* Li2ZnSn (Fm-3m), p-type carriers: r2SCAN + SOC (remark: The undoped crystal's own electrons and holes change the coefficient by 10 μV/K or more up to 10²¹ per cm³ at 300 K, up to 10²¹ at 600 K and up to 10²¹ at 900 K, and the second set's often at heavier doping and lower temperature too. Those values hang on the overlap, and on giving electrons and holes the same relaxation time. r2SCAN can close a real gap. HSE06 gives these bands no gap) S (900 K, doping 1e+18 cm⁻³) 7 uV/K, S (900 K, doping 1e+19 cm⁻³) 7 uV/K, S (900 K, doping 1e+20 cm⁻³) 7 uV/K, S (900 K, doping 1e+21 cm⁻³) 7 uV/K
* Ba2DySbO6 (Fm-3m): r2SCAN α_e 2.11, electron-polaron binding energy E_b 119 meV, electron polaron effective mass 0.60 m_e, Fröhlich coupling constant α for holes 4.80, polaronic binding energy of a hole 283 meV, hole polaron effective mass 8.5 m_e